compound; space group; system; method; average DOS within approximately ±0.2 eV of the Fermi level [states/eV per atom]
K; Im-3m, #229; (111) facet, 12.1 Å film; DFT (PBEsol); 0.771
MoC; F-43m, #216; (110) facet, 14.8 Å film; DFT (PBE); 0.599
Zr2CAl MAX phase; P63/mmc, #194; (10-10) facet, 14.2 Å film; DFT (PBEsol); 0.527
Nb2W3; C2/m; (110) surface, 4.3 Å film; DFT (PBEsol); 1.034